| compound | symmetry | system | functional | remark | result |
|---|---|---|---|---|---|
| gas-phase reaction Ga(nBu)Cl2 → GaCl2 + nBu | - | - | r2SCAN-D4//PBE0-D3(BJ) | not checked against measurements | BDE_298 278.7 kJ/mol |
| the reaction RuO4* → RuO3* + O* on Al-terminated RuAl(100) | - | - | r2SCAN+rVV10//rev-vdW-DF2 | the same calculation in rev-vdW-DF2 missed its lab check; the surface itself rearranges; the barrier may be too low, as DFT didn't follow the whole path | activation energy (E$_{a}$) relative to the adsorbed reactant state 0.77 eV |
| hydrogen interstitial defect in a-Ga-Zn-O, Ga/Zn = 1/1 | - | - | HSE06 | a learned potential made the glass; not checked against measurements; the RPA puts such levels lower in energy | site-to-site spread (1σ) in the (+1/-1) defect level with only the hydride included in charge state -1 0.18 eV |
| cubic BAs | F$\bar{4}$3m | As$_\text{B}$ defect, lowest-energy configuration for each charge state | DD-r2SCAN | not checked against measurements | relaxation volume in charge state +2 with the Fermi level at the valence band maximum 17.2 Å³; Ω$_{rel}$ for q = +2 with E$_{F}$ at the conduction-band minimum 15.2 Å³; biaxial strain coefficient of the formation energy ((001) plane, tensile strain positive) in charge state +2, Fermi energy at the valence-band maximum -240 meV/%; strain derivative of the defect formation energy under uniaxial tension along [110], charge state +2, Fermi level at the VBM -118 meV/% |